DFT results

BH2N(CH3)2 on the (110) surface of molybdenum by detailed balance with unit sticking on optB88-vdW//rev-vdW-DF2 (remark: the same calculation in rev-vdW-DF2 missed its lab check on binding energies) → log10 of the rate constant for desorption in s⁻¹ at 200 °C -7.2, log10 of the rate constant for desorption in s⁻¹ at 300 °C -2.8, log10 of the rate constant for desorption in s⁻¹ at 400 °C 0.2